With PBEsol, we obtain for CrN (space group I4/mmm, no. 139) (-0.5% biaxial strain in the (001) plane) a magnetic moment per atom of 0.00 μB per atom.
With revPBE, we obtain for Li2CuW2O8 (space group P-1, no. 2) a magnetic moment per atom of 0.08 μB per atom.